crystal & space group & case & method & remark & result \\
\hline
formation of adsorbed 1,3-cyclohexadiene and H* from cyclo[CH2CH2CH2CHCHCH]* on Ir(100) & - & chd: 1,3-cyclohexadiene & rev-vdW-DF2 & not checked against measurements & surface reaction energy ΔE, each adsorbate in its own cell -0.56 eV \\
silicon nitride wet-etch step in which water, aided by HF, cleaves the Si-N bond of the model cluster Si(NH2)3-NH2 in aqueous solution & - & 3 additional explicit water molecules, 1 M etchant, associative mechanism & DLPNO-CCSD(T)/CBS//B3LYP-D4 plus ωB97M-V/SMD solvation & this method missed its lab check; another of the molecules may react from a side branch more easily; ωB97M-V's Si-N barriers are far below those from measured etch rates & overall free-energy barrier ΔG‡ (25 °C, largest climb from the reactants or any earlier minimum) 46.0 kJ/mol; log10(k_Eyring/s⁻¹) per bond at 25 °C with 1 mol/L etchant 4.7 \\
Cu & Fm-3m, cubic & randomly distributed substitutional Co on Cu sites, concentration of 12.0 per 100 lattice sites, magnetic moments initialized parallel, no lattice vibrations, isotropic average & LDA + Kubo-Greenwood on PBEsol geometries & functionals differ widely on it; from only two cells & spin-resolved residual resistivity for spin aligned with the starting magnetization 14 μΩ·cm; spin-resolved residual resistivity for spin opposite to the starting magnetization 220 μΩ·cm \\
AlH3(N(CH3)3) adsorbed on Al/Ni-terminated NiAl(110) precovered with 0.6 iPr-amd per nm² & - & 1.64 nm² cell, iPr-amd: N,N'-diisopropylacetamidinate & rev-vdW-DF2 & - & adsorbate net charge from Bader charge analysis 0.38 e; ΔΦ_ads -0.73 eV; wavenumber of the stiffest harmonic adsorbate mode 3043 cm^-1 \\
2H-AlN & - & C dopant on a N site neighboring a C dopant on a N site (C_N–C_N), charge +1, spin 1/2, about Cs symmetry, nucleus: N with 4 Al at 1.88 to 1.90 Å, 3.23 Å from the atom with the most spin, mean of 2 alike & r²SCAN on HSE06 geometries & this charge is never the stable one; in a test radical the isotropic part was over 25% off the all-electron value & isotropic hyperfine parameter A_iso of ¹⁴N 4.63 MHz; ¹⁴N anisotropic hyperfine constant b (A∥ = a + 2b) 1.24 MHz \\
F⁻-assisted Si–Ge bond oxidation by H2O2 in water for the SiH3-GeH3 cluster model of SiGe & - & 3 extra waters included explicitly, relative to the preassociated etchant at 1 M, multistep oxidation path & ωB97M-V/C-PCM//B3LYP-D4 & this method missed its lab check; ωB97M-V's barriers for Ge and SiGe are far above those from measured etch rates & overall free-energy barrier ΔG‡ (25 °C, largest climb from the reactants or any earlier minimum) 95.1 kJ/mol; lg(k/s⁻¹) per bond from Eyring theory at 25 °C and c(preassociated etchant) = 1 mol/L -3.9 \\
[TeO2F2(OH)2]²⁻ + 2 H⁺ + 2 e⁻ ⇌ [TeO2F2]²⁻ + 2 H2O couple in water & - & - & PBE0-D3(BJ)/SMD//B3LYP-D4 with no outer waters & the same calculation in ωB97M-V/SMD missed its lab check; the method's mean absolute error on like measurements is 0.38 V & E°_red (vs. SHE) 1.08 V \\
O interstitial at SiO2/polar Al0.25Ga0.75N interfaces & - & 0.5 Å into the amorphous SiO2 from interface 2, the N face, (000-1), of Al0.25Ga0.75N against SiO2, bonded to 1 Ga + 1 Si at charge +2, bonded to 1 Ga + 1 Si at charge -2 & HSE06 & one site in one model; shallow levels aren't counted; includes a wider rearrangement of the stack; the defect moves or rebonds away from this site; its depth differs with its charge & stable defect charge at EF − EV = 0, with EV that of Al0.25Ga0.75N 2 e; stable charge state for the Fermi level at the Al0.25Ga0.75N conduction band minimum -2 e \\
amorphous HfO2 (6.7 OH per nm²) after substitution of F for OH at 5.0 per nm² & - & recoil ejection of HfF from the surface, collective kick of the HfF unit (shared ligands in) along the surface normal, outward, 5 Hf–O and 1 F–Hf bonds to the surface, Hf at −4.36 Å relative to the highest atom, 1.19 nm² cell, 0 K & r²SCAN & a learned potential made the glass; on a coarse k-mesh that may miss the band edges & calculated band gap Eg of the slab prior to recoil 4.33 eV \\
the reaction CH2CCH2* → CH2CCH* + H* on Co(0001) & - & - & harmonic transition-state theory on RPBE//rev-vdW-DF2 & the program warned about an electronic state; the saddle is mainly another motion than the bond's breaking & log10(kf/s⁻¹) at 200 °C 10.3; log10(kf/s⁻¹) at 300 °C 10.7; log10(kf/s⁻¹) at 400 °C 11.0 \\
bare ZrO2(-111) in the monoclinic phase & - & reaction AlMe2(OiPr) → AlMe(OiPr)* + Me* (dissociative adsorption), computational cell spanning 1.33 nm^2 & r²SCAN+rVV10 & charges from the smooth valence density & net Bader charge on the gas-derived atoms at the transition state 0.23 e; combined Bader charge of the gas-phase-derived atoms in the adsorbed product state 0.33 e \\
amorphous Zr3Al & - & melt-quenched, atoms at rest & r²SCAN + Kubo-Greenwood on PBEsol geometries & this method missed its lab check on glasses; a learned potential made the glass & ρ0 161 μΩ·cm \\
initially clean Rh(100) after adsorption of 13.9 N atoms per nm² & - & reaction 1/2 N2(g) → N(surface), in-plane supercell area: 1.15 nm2 & RPBE//r²SCAN+rVV10 & r2SCAN+rVV10 missed its lab check; a rebuilt layer, which a real surface needn't reach; r2SCAN+rVV10's magnetism here may be an artefact & average reaction energy from zero to this coverage 0.59 eV; mean reaction energy between 10.5 nm⁻² and this coverage 1.34 eV \\
adsorbed SiH2I2 on the Si-terminated (111) surface of NiSi2 at a preadsorbed Si coverage of 15.6 atoms nm⁻² & - & periodic surface cell of 1.15 square nanometres & optB88-vdW//rev-vdW-DF2 & the same calculation in rev-vdW-DF2 missed its lab check on clean surfaces & ΔE_ads (negative for stable adsorption) -0.58 eV; coverage-induced change in adsorption energy from the clean surface (positive if weaker) 0.06 eV \\
amorphous Ga-Zn-O with Ga:Zn = 1:2 & - & Zn atom (bonded to 3 O and 1 H; to 4 O without the defect; 1.65 Å from the defect) at an O vacancy holding one H (charge -1; as H on metal; the missing O was bonded to 1 Ga and 3 Zn; nearest metals Ga at 1.7 Å, Zn at 1.9 Å, Zn at 2.1 Å, Zn at 2.3 Å and Ga at 3.5 Å) & HSE06 on r²SCAN geometries & such values missed their lab check; a learned potential made the glass; metals trap two of the electrons, and in HSE06 such forms are almost never as stable as charge +1 & ⁶⁷Zn NQCC (C_Q) 14.4 MHz \\
Si-doped AlP (F-43m, 3.8×10²⁰ cm⁻³, 1.56% of Al sites substituted) & - & periodic charge-neutral doping, pristine r2SCAN lattice constants, SOC not included & r²SCAN & the same calculation in HSE06 missed its lab check & EF − E_VBM 2.128 eV; optical (conductivity) effective mass of electrons 0.400 m_e; bare plasma frequency ωp 1.15 eV \\
the reactant complex of the gas-phase protolysis AlH(CH3)2 + CH3CH(CH3)OH → Al(CH3CH(CH3)O)(CH3)2 + H2 & - & singlet & ωB97X-D3(BJ) & - & Al-H bond length (bond that breaks during the reaction) 1.61 Å; Al-H MBO (bond broken on reaction) 0.94; H-O bond length (bond that breaks during the reaction) 0.97 Å; H-O MBO (bond broken on reaction) 0.94; r_Al–O (bond formed during the reaction) 1.99 Å; MBO of the Al–O bond that forms in the reaction 0.42 \\
gaseous ScCl2(NHMe) & - & name: dichloro(methylamido)scandium & G0W0@ωB97X-D3(BJ)//ωB97X-D3(BJ) & not checked against measurements & BE of occupied level 13 (levels counted from the highest, degeneracies grouped) 27.0 eV; BE of occupied level 14 (levels counted from the highest, degeneracies grouped) 39.7 eV \\
hexagonal La2O3 & P-3m1 & Al on La's site next to Al on La's site, charge +1, spin 1/2, about C1 symmetry, nucleus: O with 4 La at 2.37 to 2.48 Å, 2.96 Å from the atom with the most spin & DD-PBE0 on HSE06 geometries & - & ¹⁷O A_iso -2.98 MHz; axial component of the ¹⁷O hyperfine tensor, (A∥ − A_iso)/2 -4.50 MHz; nuclear quadrupole coupling constant of ¹⁷O -0.68 MHz; spin density integrated over the atom's Voronoi cell 0.024 electrons \\
cubic SrTiO3 & Pm-3m & Zn on Ti's site & r²SCAN with HSE06 band edges & the host's gap is unsure; the carriers probably lie mostly on the host's atoms & transition level (0/2-) above Ev 0.58 eV; transition level (0/2-) below Ec 2.75 eV \\
hafnium zirconium oxide HfZrO4 & Pc, monoclinic & Si dopant on a Hf site neighboring an O vacancy (Si_Hf–V_O), O position, neighbour shell 2 Hf + 2 Zr averaging 2.19 Å, spin moment 1 μB at q = +1, 0 μB at q = 0, metastable at q = 0 & DD-r²SCAN & one charge is never the lowest (negative U); such values missed their lab check & photon energy of vertical emission on electron capture at charge +1, if radiative 0.84 eV; vertical defect-to-conduction-band transition energy, initial charge 0 2.63 eV \\
amorphous In-Zn-O with In:Zn = 5:1 & - & O atom (bonded to 4 In; 2.89 Å from the defect) at an O vacancy (charge +2; the missing O was bonded to 3 In; nearest metals In at 2.2 Å, In at 2.4 Å, In at 2.7 Å, Zn at 2.9 Å and In at 3.4 Å) & HSE06 on r²SCAN geometries & such values missed their lab check; a learned potential made the glass & ¹⁷O QCC (C_Q) 3.07 MHz \\
monoclinic (P21/c) HfO2 with La on 6.25% of the cation sites and P on 6.25% of the cation sites & - & stress-free, one quasi-random Hf28La2P2O64 cell & r²SCAN+rVV10 & not checked against measurements & Hill-averaged bulk modulus 179 GPa; shear modulus G (VRH) 81 GPa \\
substitutional chlorine impurity (Cl_O) in an amorphous oxide of Ga and Zn in the atomic ratio 1:1 & - & on a host O site, original nearest neighbours Ga (1.84 Å), Ga (1.86 Å) and Zn (1.94 Å) & r²SCAN & a learned potential made the glass; not checked against measurements; one site in one model; includes a lasting rearrangement of the glass & incorporation energy of ½Cl2 into the O vacancy (initial charge 0, final charge +1, Fermi energy at the CBM, negative if exothermic) -1.59 eV \\